First-principles data

| formula | space group | case | functional | result |
|---|---|---|---|---|
| NiAs-type AlP | P6<sub>3</sub>/mmc | point defect Ir<sub>Al</sub>, sublattice concentration 1/24 | r²SCAN+SOC | density of states within about 0.4 eV of the Fermi level 0.122 states/eV per atom |
| Li2B2Se3S | C2 | - | HSE06 | density 3.760 g/cm³; mean distance to the nearest neighbour 2.104 Å; lattice constant a 10.13 Å; lattice constant b 5.629 Å; lattice constant c 5.526 Å; β of the conventional cell 121.5 ° |